Calculated properties

Within a mean-field microkinetic model on rev-vdW-DF2 (worse than guessing on published processes), thermal ALD of iridium on Ir(111) with Ir(N,N'-dimethylacetamidinate)(CO)$_2$ followed by HCHO (doses: 10 Pa for 2 s then 100 Pa for 10 s, with 5 s purges, Me-amd: N,N'-dimethylacetamidinate) (remark: this model missed its lab check; the model has no sink for the precursor's carbon, so any that stays limits growth; by-products leave only because the model's crowding weakens their binding; unlimited, CVD-like growth from an endless supply of gas, with solid C favoured) is found to have a net Ir deposition per ALD cycle at 400 °C of 180 atoms/nm².
Within ωB97M-V//ωB97X-D3(BJ), the gas-phase dissociation TiCpMe⁺ → TiMe⁺ + Cp (remark: not checked against measurements; unsure, as CCSD(T) disagrees) is found to have a 0 K dissociation energy of 4.38 eV.
the reaction CH3CH2C(O)CCHC* → CH3CHC(O)CCHC* + H* on Mo(110) was studied in harmonic transition-state theory on rev-vdW-DF2 (remark: this method missed its lab check on barriers), where its log10 of the forward rate constant in s⁻¹ at 200 °C equals 6.6, its log10 of the forward rate constant in s⁻¹ at 300 °C equals 7.7, its log10 of the forward rate constant in s⁻¹ at 400 °C equals 8.4 and its log₁₀(k_−1/s⁻¹), reverse step, per site with θ = 1 for each reacting adsorbate, T = 300 °C equals 5.5.
Within r2SCAN+rVV10, the reaction B(C2H5)2* → BC2H5* + H* + C2H4(g) (β-hydride elimination; the group's β H atom goes to a surface Si atom that is two bonds from its site) at the two atoms of one dimer (Si-B(C2H5)2 and Si-H) on Si(001)-(2×1) with no spectator adsorbates around the reaction site (2.36 nm² simulation cell) (remark: not checked against measurements) is found to have an E$_{rxn}$ to fully separated products of 2.27 eV.
The reaction C (adatom) + Si (top layer) → C (top layer) + Si (adatom) (an adatom's exchange into the top layer) on bare Si(001)-2×1 surface (2.36 nm² simulation cell) was studied in transition-state theory on rev-vdW-DF2//r2SCAN+rVV10 (remark: not checked against measurements), where its log10 k (k in s⁻¹) at 400 °C equals 6.6, its log10 k (k in s⁻¹) at 600 °C equals 8.1, its log10 k (k in s⁻¹) at 800 °C equals 9.0 and its log10 k (k in s⁻¹) at 1000 °C equals 9.7.
the gas-phase reaction MoBr5 + SiH4 → MoHBr4 + SiH3Br was studied in CCSD(T)//PBE0-D3(BJ) (remark: not checked against measurements), where its reaction enthalpy ΔH$_r$ at T = 298 K equals -22.3 kJ mol⁻¹.
*CH$_3$C(C)C(CH)CH$_3$ + *O → *CH$_3$C(C)C(C)CH$_3$ + *OH on Ru(0001) was studied in optB88-vdW//rev-vdW-DF2 (remark: the same calculation in rev-vdW-DF2 missed its lab check), where its activation energy relative to the separately adsorbed reactants equals 1.55 eV.
Within PBE0-D3(BJ)//ωB97X-D3(BJ), the gas-phase reaction HfCl$_4$ + HI → HfCl$_3$I + HCl (remark: the same calculation in ωB97M-V missed its lab check on transition metals' reaction enthalpies) is found to have an enthalpy change of the reaction at 298 K of 13.1 kJ mol⁻¹.
Within PBEsol (partly with r2SCAN force constants) + T-matrix and Boltzmann transport, substitutional Hf on the Ga site in monoclinic Ga$_2$O$_3$ (q = +1 defect on the Ga(oct) site, excl. free-carrier scattering, directional avg.) (remark: the same calculation in r2SCAN missed its lab check on dopants that give free carriers; the defect's scattering is probably a little low) is found to have a defect density threshold for 10% suppression of κ$_{ph}$ at T = 300 K of 3.1e+19 cm⁻³ and a defect density threshold for 50% suppression of κ$_{ph}$ at T = 300 K of 7.1e+20 cm⁻³.
SiH4 adsorbed on hydroxylated monoclinic ZrO2(001), with 7.5 bridging OH per nm² (coverage 0.93 per nm², intact) was studied in r2SCAN+rVV10 (remark: not checked against measurements), where its adsorption energy (negative if bound) equals -0.33 eV.
A substitutional Li atom in Ni (space group Fm$\bar{3}$m) was studied in RPBE (remark: this method missed its lab check), where its principal value of the isotropic elastic dipole tensor, P (positive = expansive) equals 0.1 eV.
Within HSE06 on r2SCAN geometries, an In atom (bonded to 6 O; 3.88 Å from the defect) at interstitial H (charge +1; as a hydroxyl; nearest metals Zn at 2.3 Å, In at 2.5 Å, Zn at 2.6 Å, Ga at 2.6 Å and Zn at 2.8 Å) in amorphous InGaZnO4 (remark: such values missed their lab check, which had only other elements; a learned potential made the glass) is found to have an indium-115 quadrupolar coupling C_Q of -192 MHz.